Calculated properties

We ran transition-state theory on r2SCAN+rVV10 (no better than guessing on published processes) on the initial uptake of TiBr4 after the inhibitor (dimethylamino)trimethylsilane (100 Pa; a full layer wherever it stays) on bare Cu(111) vs. methylated a-SiO2 as a SiOCH model (2.8 nm⁻² Si-CH3, 1.4 nm⁻² OH) (precursor at 10 Pa) (remark: this method missed its lab check on sticking probabilities; first steps on ideal surfaces, not a film's selectivity; one patch of a glass that a learned potential made; the limits are for a further step that takes 1 s or no time; the slab may have a lower form; this approach missed its lab check on selectivity; uptake on Cu(111) is rough) and found that its lower bound on log10 of the ratio of uptake rates, Cu(111) to SiOCH, at 400 °C is 5.4, its lower bound on log10 of the ratio of uptake rates, Cu(111) to SiOCH, at 550 °C is 2.2, its upper limit of log10(R_Cu(111)/R_SiOCH) for uptake at 400 °C is 7.7 and its upper limit of log10(R_Cu(111)/R_SiOCH) for uptake at 550 °C is 6.9.